## gas-phase dissociative electron attachment e⁻ + SiH2(NMe2)2 → SiH2(NMe2) + NMe2⁻
CCSD(T)//ωB97X-D3(BJ) results
remark: not checked against measurements
thermochemical threshold energy at 0 K: 3.50 eV

## interstitial H near the interface of SiO$_{2}$ on the polar faces of 4H-SiC, 4.6 Å into the 4H-SiC from interface 1, the Si face, (0001), of 4H-SiC against SiO2, bonded to 1 C + 1 Si at charge +1, bonded to 3 Si at charge -1
r2SCAN results
remark: one site in one model; its depth differs with its charge; the same calculation in HSE06 missed its lab check
effective correlation energy U (charge 0): -0.91 eV

## dysprosium-doped HfO$_{2}$ in the polar Pca2_1 phase, Dy on 6.25% of cation sites with compensating V_O on 1.56% of O sites, 0 GPa, Hf$_{30}$Dy$_{2}$O$_{63}$ quasirandom supercell, single configuration
r²SCAN+rVV10 results
remark: not checked against measurements; 4f levels left out
theoretical band gap (counting any defect levels): 3.80 eV

## bare W(110), reaction SiMe2(nOct)(NMe2) → SiC11H26N* + CH3* (SiMe2(nOct)(NMe2) = (dimethylamino)dimethyl(octyl)silane), 1.48 nm² cell, gas at 10 Pa
transition-state theory on r²SCAN+rVV10 results
remark: this method missed its lab check on sticking probabilities; crowded by its periodic images; with estimated vibrations
log10 of the prefactor of the reaction from the adsorbed state in s⁻¹ (250 °C): 11.4
log10 of the rate constant of the reaction from the adsorbed state in s⁻¹ (250 °C): 6.3

## α-quartz silica, interstitial N, total magnetization (μB): 0 for q = +1, 1 for q = 0
HISS results
mass-weighted displacement ΔQ between the charge states (+1/0): 1.85 amu^½ Å
largest displacement of an atom between the charge states (+1/0): 0.19 Å

## H$_{3}$O⁺-assisted hydrolysis of SiF$_{3}$–OSi(OH)F$_{2}$ (a cluster mimicking SiO$_{2}$) at the Si–O bond in water, microsolvated by 3 extra waters, 1 mol/L etchant, associative route
ωB97M-V/SMD//B3LYP-D4 results
remark: this method missed its lab check; probably too high, as the hydronium must stay beside the bond
Gibbs energy of the reactant complex relative to the separated reactants (25 °C): 30.4 kJ/mol
Gibbs energy of the first transition state relative to the separated reactants (Si-O forms, 25 °C): 52.2 kJ/mol
Gibbs energy of the intermediate relative to the separated reactants (adduct, 25 °C): 40.0 kJ/mol
Gibbs energy of the second transition state relative to the separated reactants (Si-O breaks and 2 H transfers, 25 °C): 71.4 kJ/mol
Gibbs energy of the product complex relative to the separated reactants (25 °C): 52.6 kJ/mol

## bare NiSi(010), in the setting Pnma, whose b is the shortest axis, surface Si atom (bonded to H, 4 Ni and Si; 0.1 Å above the adsorbate-free surface's top heavy atom; one of 2 alike) beside reacted H2Se (split into Se (on Ni and Si) and 2 × H (on Si)), coverage 0.89 per nm²
r²SCAN+rVV10 results
remark: the thin slab distorts; the surface is metastable, as it has a lower form; other products may be lower
bond length Si-H: 1.50 Å
shortest bond length Si-Ni: 2.28 Å
longest bond length Si-Ni: 2.45 Å
bond length Si-Si: 2.47 Å

## the Σ53 (720)[001] symmetric tilt grain boundary in fcc Al
r2SCAN results
remark: not checked against measurements
work of separation to the crystal's plain, relaxed faces: 1.62 J/m²
work of cleaving the perfect crystal on the boundary's planes: 2.31 J/m²